Simulation summary

niobium metal [Im-3m, #229] was studied in DFT (PBE), where its bulk modulus equals 176 GPa. In experiments on it, the bulk modulus is 170.2 GPa (300 K). Within SevenNet-0 (machine-learned potential), intermetallic CoPdNi [P3m1, #156] (-3% (11-20) biaxial strain, out-of-plane dimension fixed) is found to have an energy relative to the unstrained cell of 36.06 meV/atom and a mean in-plane stress, positive in tension of -16.54 GPa. SnGeSb2Te5 [R3m] (-3.6% biaxial strain in the (0001) plane, other dimensions held) was studied in r2SCAN+rVV10, where its mean distance to the nearest neighbour equals 2.929 Å, its shortest distance from Sn to its first shell of neighbours equals 2.905 Å and its longest distance from Sn to its first shell of neighbours equals 2.905 Å. Within DFT (PBE), Ge5Si7 [P3m1, #156] (-1% isotropic strain within the (10-10) plane) is found to have an energy relative to the unstrained cell of 2.533 meV/atom and a mean in-plane stress, positive in tension of -1.901 GPa. Within DFT (LDA), InGaSe2 [P-6m2] is found to have a computed smallest direct gap of 0.205 eV. Within PET-OMat-S (machine-learned potential), K4CdP2 [R-3m] is found to have a volume of 36.8 Å³ per atom. NaSc2AuO4 (sodium scandium gold oxide) [C2/m, #12] was studied in DFT (PBE) (remark: doubtful), where its hole mass (harmonic mean over directions) equals 0.689 m_e. Within rev-vdW-DF2, WMoO6 [P21/m] (+1% biaxial strain in the (001) plane) is found to have a lattice constant a of 3.878 Å, a lattice constant b of 3.776 Å, a lattice constant c of 13.99 Å, a density of 6.091 g/cm³, a mean distance to the nearest neighbour of 1.790 Å and a shortest distance from W to its first shell of neighbours of 1.708 Å.